Compound	Space group	Theory	Result
CuMg2InSe4	Cm	r2SCAN+rVV10 shifted to the HSE06 gap	refractive index at long wavelengths 2.53; electronic permittivity 6.38; refractive index at 589 nm 2.51; birefringence at long wavelengths 0.249; birefringence at 589 nm 0.304; onset of direct absorption at 1 per μm 1.06 eV
Ra2NiNpO6	Fm-3m	r2SCAN+U	site moments (Ni) 1.68 μB; site moments (Np) 1.14 μB